Task: estimate the harmonic transition-state theory on RPBE//rev-vdW-DF2 result for the surface step MoCl4* + H* → MoCl3* + HCl* on an Mo(110) slab carrying 5.3 preadsorbed H atoms per nm² (1.12 nm² cell) (remark: it may split as it lands; no saddle, and the path may rise further; may be too fast, as any rise to the separated fragments isn't counted).
Answer: log10 of the forward rate constant in s⁻¹ at 200 °C, per site at unit coverages -11.3, log10 of the forward rate constant in s⁻¹ at 300 °C, per site at unit coverages -6.7 and log10 of the forward rate constant in s⁻¹ at 400 °C, per site at unit coverages -3.5

Q: What does harmonic transition-state theory on optB88-vdW//rev-vdW-DF2 give for the reaction CH3C(C)C(C)CHCHCC* + O* → CH2C(C)C(C)CHCHCC* + OH* on the Ru(0001) surface (remark: the same calculation in rev-vdW-DF2 missed its lab check on barriers)?
A: The log10 of the forward rate constant in s⁻¹ at 200 °C, per site at unit coverages is -0.5, the log10 of the forward rate constant in s⁻¹ at 300 °C, per site at unit coverages is 1.8, the log10 of the forward rate constant in s⁻¹ at 400 °C, per site at unit coverages is 3.4 and the log10 k_b (s⁻¹ per site, unit coverages) at 300 °C is 7.7.